GaN, point defect N<sub>Ga</sub>, charge +1, spin 1/2, about C3v symmetry, nucleus: N with 3 Ga at 1.87 Å, 2.5 Å from the atom with the most spin
functional: DD-PBE0 on HSE06 geometries
¹⁴N isotropic hyperfine coupling constant: 30.2 MHz
nitrogen-14 anisotropic hyperfine parameter (A∥ − a)/2: 10.4 MHz
quadrupolar coupling constant C<sub>Q</sub> for nitrogen-14: -0.65 MHz
spin density integrated over the atom's Voronoi cell: 0.210 electrons

β-Si<sub>3</sub>N<sub>4</sub>, point defect Ta<sub>i</sub>, charge +3, spin 1, about S6 symmetry, nucleus: N with 3 Si at 1.78 to 1.80 Å and 1 Ta at 2.34 Å, 2.34 Å from the atom with the most spin, mean of 6 alike
functional: r²SCAN on HSE06 geometries
remark: in a test radical the isotropic part was over 25% off the all-electron value
¹⁴N isotropic hyperfine coupling constant: 0.06 MHz
nitrogen-14 anisotropic hyperfine parameter (A∥ − a)/2: -0.28 MHz

Si2N2O in Cmc21, Al on Si's site next to a vacancy of N, charge +1, spin 1/2, about C1 symmetry, nucleus: N with 3 Si at 1.69 to 1.75 Å, 3.23 Å from the atom with the most spin
functional: PBEsol on HSE06 geometries
remark: this charge is never the stable one; not fully relaxed
¹⁴N isotropic hyperfine coupling constant: 8.10 MHz
nitrogen-14 anisotropic hyperfine parameter (A∥ − a)/2: 4.79 MHz
quadrupolar coupling constant C<sub>Q</sub> for nitrogen-14: -1.63 MHz
spin density integrated over the atom's Voronoi cell: 0.091 electrons

wurtzite AlN in P63mc, O on N's site next to a vacancy of Al, charge -1, spin 1/2, about C1 symmetry, nucleus: N with 3 Al at 1.86 to 1.88 Å, with the most spin
functional: r²SCAN on HSE06 geometries
remark: in a test radical the isotropic part was over 25% off the all-electron value
¹⁴N isotropic hyperfine coupling constant: 48.7 MHz
nitrogen-14 anisotropic hyperfine parameter (A∥ − a)/2: 34.3 MHz